First-principles data

sodium mercury arsenide Na₄HgAs₂ (R-3m) by r2SCAN+rVV10 shifted to the HSE06 gap -> refractive index at 589 nm (E ⊥ c) 2.52, refractive index nc at 589 nm 4.03
barium manganese thorium sulfide Ba₃MnThS₆ (R-3c) by r2SCAN+rVV10 shifted to the HSE06 gap -> refractive index at 589 nm (E ⊥ c) 2.39, refractive index nc at 589 nm 2.51